DFT results

The (11-26) surface of ilmenite-type MgGeO3 (R-3) was studied in r²SCAN, where its surface energy equals 1.41 J/m2.

Within r2SCAN+rVV10, OsSbS (P21/c) is found to have a density of 10.30 g/cm³, an energy above competing phases of -51 meV/atom and a cohesive energy of 5.17 eV/atom. In the lab, it shows a density of 10.35 g/cm³ (arsenopyrite type, 298 K, X-ray density).

Within r2SCAN+U, Gd3CuO6 (P-1) (remark: without LO-TO splitting) is found to have a highest zone-center phonon frequency of 639 cm-1.

Within r²SCAN, Li5MoO5 (C2/m) is found to have a net magnetic moment of 0.00 μB/atom.

CaAl2P2 (P63/mmc) was studied in G0W0 from r2SCAN, with spin-orbit coupling where it matters, at 300 K, where its density-of-states mass of the holes by G0W0 equals 0.44 mₑ.

Within r2SCAN+rVV10, LiBi4Nb3O14 (20-1) (C2/c) is found to have a surface energy of 0.95 J/m2.

Within r2SCAN+U, NaCu(SO4)F (C2/c) is found to have a highest vibration at Γ, without the longitudinal shift of 1186 cm⁻¹, a share of the strongest infrared line in the strength of all of 24 %, a strength of the strongest infrared line of 940 km/mol per formula unit and a strength per volume of all the infrared lines of 41.52 km/mol per Å³.

Within r²SCAN, Pr2SiO4(CN2) (P-1) is found to have a bulk modulus of 101 GPa.

Within r²SCAN, Cu2CdGeTe3Se (Cm) is found to have a shear modulus of 23 GPa and a Young's modulus of 61 GPa.

SnP2S6 (R3) (carriers: electrons) was studied in HSE06, where its electron mass in HSE06, in the lightest direction equals 0.41 mₑ, its electron mass in HSE06, in the heaviest direction equals 0.85 mₑ, its assured density-of-states mass of the electrons in HSE06 equals 0.49 mₑ, its complexity factor of the electrons in HSE06 equals 1, its assured complexity factor of the electrons in HSE06 equals 1 and its least vertical distance from the electrons' band to the next, near its edge, in HSE06 equals 1.49 eV.

Within r²SCAN, ZrNiIn (P-62m) is found to have a resistivity times mean free path of 28.2 10⁻¹⁶ Ω m², a resistivity times mean free path, along the best axis of 9.9 10⁻¹⁶ Ω m², a resistivity times mean free path, along the worst axis of 360.2 10⁻¹⁶ Ω m² and a spin polarisation of the current, negative for the minority spin of 0.00 %.

CaNi2Si (P63/mmc) was studied in r²SCAN, where its net magnetic moment equals 0.00 μB/atom.

Within PBE0, CaNb2O4 (Pbcm) is found to have a formation energy of -2.80 eV/atom.

Within r²SCAN, GaTiOF5 (P1) is found to have a share of the positive part of the expansion at 300 K that modes with a negative Grüneisen parameter cancel, by r2SCAN of 1 %, a mean linear thermal expansion at 300 K in the full quasi-harmonic approximation by r2SCAN of 24.2 10⁻⁶/K and a thermoelastic relaxation strength at 300 K by r2SCAN of 11.79 parts per thousand.

SbAsSe3 (Pnma) was studied in HSE06, with r2SCAN's spin-orbit correction, where its theoretical band gap in the photodiode equals 0.82 eV.

Within r2SCAN's bands fitted to HSE06's (with spin-orbit coupling), Ag2Ga2Te3S (C2) is found to have a band gap of the bands used, in HSE06 with spin-orbit coupling of 1.32 eV.

Sr5Bi3N (I4/mcm) was studied in r2SCAN+rVV10, where its theoretical band gap equals 0.76 eV.

The (0001) surface of PbS2 (R-3m) was studied in r2SCAN+rVV10, where its surface energy equals 0.16 J/m2.

Ti4AsN3 (P63/mmc) was studied in r2SCAN, from the optical spectrum, where its plasma energy of the free electrons equals 2.80 eV.

Within r2SCAN+rVV10, Pd2Bi (I4/mmm) is found to have a volume of 18.3 Å³/atom.

Within r²SCAN, NiInSb (F-43m) (wavelength: 633, thickness: 10) is found to have a least plasma energy over polarisations of 5.13 eV, a ratio of the second-greatest to the greatest of the three principal plasma energies of 1, a reflectance at 633 nm of 56 %, a plasmonic quality −ε1/ε2 at 633 nm of 0.00, a lightness L* of 84 and a redness a* of -7.

Within Boltzmann equation in r2SCAN, PbCu2FeTe4 (I-42m) (remark: without scattering by electrons or spins; metallic, and in good metals electrons carry most of the heat; the lattice part leaves out scattering by electrons, so may be too high) is found to have a ratio of the best direction's lattice thermal conductivity to the worst's at 300 K by the Boltzmann equation in r2SCAN of 1.20, a lattice thermal conductivity in its worst direction at 300 K by the Boltzmann equation in r2SCAN of 3.52 W/(m K) and a mean lattice thermal conductivity at 300 K by the Boltzmann equation in r2SCAN of 3.98 W/(m K).

La4Te3S (R-3m) was studied in r2SCAN+rVV10, from the Fermi surface, where its mean plasma frequency equals 2.82 eV.

Sr2PdHg (P21/m) was studied in r2SCAN+rVV10, where its formation energy equals -0.58 eV/atom.

Within r²SCAN, Mg2Pd3In3 (R-3m) is found to have a width of the hyperbolic range of photon energy of 0.00 eV, a chroma C* of 22, a lightness L* of 90, a redness a* of -5, a yellowness b* of 22 and a least plasma energy over polarisations of 5.38 eV.

Sc5ZrCo4 (P4/mmm) was studied in r²SCAN, where its formation energy equals -0.23 eV/atom.

Within r2SCANh, LaGaTe2 (P21/m) is found to have a net magnetic moment of 0.00 μB/atom.

The (112) surface of Zr2Rh3Pd3 (Pmmm) was studied in r²SCAN, where its work function equals 4.57 eV.

ullmannite-type BiIrSe was studied in r2SCAN, without spin-orbit coupling, over all directions, where its mean electron effective mass equals 0.36 m_e.

Mg4ZnSe5 (Cmc21) (temperature: 900, bands: hse06, carriers: holes, doping: 19) was studied in phonons at Γ and the response to a field (r2SCAN), where its static permittivity, as AMSET was given it equals 7.2 and its polar phonon's effective energy equals 39 meV.

NaBe4P3 (R-3m) (temperature: 300) was studied in Boltzmann equation in r2SCAN, where its mean lattice thermal conductivity at 300 K by the Boltzmann equation in r2SCAN equals 6.74 W/(m K), its lattice thermal conductivity in r2SCAN at 300 K in the worst direction equals 3.00 W/(m K), its ratio of the lattice thermal conductivity in r2SCAN at 300 K in the best direction to that in the worst equals 2.87, its mean width of the phonons, as a share of their frequency, in r2SCAN at 300 K equals 3.8 % and its share of the lattice thermal conductivity that is tunnelling between modes at 300 K by the Boltzmann equation in r2SCAN equals 5.81 %.

Sr2IrGa (R3m) was studied in rev-vdW-DF2, where its volume equals 32.1 Å³/atom.